Compound, System, Method, Remark, log₁₀ of the upper-bound high-pressure-limit rate coefficient in s⁻¹ at 200 °C, log₁₀ of the upper-bound high-pressure-limit rate coefficient in s⁻¹ at 300 °C, log₁₀ of the upper-bound high-pressure-limit rate coefficient in s⁻¹ at 400 °C
gas-phase reaction Cu(acac)(PF3) → Cu(acac) + PF3, acac: acetylacetonato, a collision-limit estimate on ωB97M(2)//PBE0-D3(BJ), not checked against measurements, 0.5, 3.5, 5.6
gas-phase reaction Zr(iPr)(OMe)3 → Zr(OMe)3 + iPr, -, a collision-limit estimate on PBE0-D3(BJ), not checked against measurements, -7.1, -2.3, 1.0
gas-phase reaction Se(OtBu)2 → Se(OtBu) + OtBu, -, a collision-limit estimate on ωB97M(2)//PBE0-D3(BJ), not checked against measurements, -7.7, -2.7, 0.7
gas-phase reaction InH → In + H, -, a collision-limit estimate on CCSD(T)//PBE0-D3(BJ), not checked against measurements; spin-orbit coupling is treated only roughly, -11.7, -7.1, -3.8
gas-phase reaction [AlMe2(NMe2)]2 → 2 AlMe2(NMe2), -, a collision-limit estimate on CCSD(T)//PBE0-D3(BJ), not checked against measurements, -4.5, -0.3, 2.7
gas-phase reaction Ni(guan)2 → Ni(guan) + guan, "guan: N,N'-diisopropyl-2-dimethylamidoguanidinato", a collision-limit estimate on r2SCAN-D4//PBE0-D3(BJ), not checked against measurements; a ground state's spin is unsure, -17.7, -10.7, -5.8
gas-phase reaction BiEtCl2 → BiCl2 + Et, -, a collision-limit estimate on ωB97M(2)//PBE0-D3(BJ), not checked against measurements, -3.2, 0.8, 3.6
gas-phase reaction AsH2(SH) → AsH2 + SH, -, a collision-limit estimate on CCSD(T)//PBE0-D3(BJ), not checked against measurements, -10.1, -5.3, -2.0
gas-phase reaction Ti(SiH3)Cl3 → TiCl3 + SiH3, -, a collision-limit estimate on PBE0-D3(BJ), not checked against measurements, 0.7, 3.7, 5.8
gas-phase reaction Sn(OH) → Sn + OH, -, a collision-limit estimate on r2SCAN-D4//PBE0-D3(BJ), not checked against measurements; spin-orbit coupling is treated only roughly, -23.3, -16.7, -12.0
the gas-phase reaction Co2(CO)8 → 2 Co(CO)4, -, a collision-limit estimate on ωB97M(2)//PBE0-D3(BJ), not checked against measurements; far from the other functionals; the dimer is a loose pair, -5.8, -1.1, 2.2
gas-phase reaction CaMe2 → CaMe + Me, -, a collision-limit estimate on PBE0-D3(BJ), not checked against measurements, -5.6, -1.7, 1.0
gas-phase reaction MoF4(OH) → MoF3(OH) + F, -, a collision-limit estimate on r2SCAN-D4//PBE0-D3(BJ), not checked against measurements, -31.9, -23.3, -17.2
gas-phase reaction B(iBu)3 → B(iBu)2 + iBu, -, a collision-limit estimate on r2SCAN-D4//PBE0-D3(BJ), not checked against measurements, -20.3, -12.9, -7.8
gas-phase reaction [Cu(NEt2)]2 → 2 Cu(NEt2), -, a collision-limit estimate on ωB97M(2)//PBE0-D3(BJ), not checked against measurements, -10.3, -5.1, -1.4
gas-phase reaction SbH2(NHtBu) → SbH2 + NHtBu, -, a collision-limit estimate on ωB97M-V//PBE0-D3(BJ), not checked against measurements, -6.4, -2.0, 1.1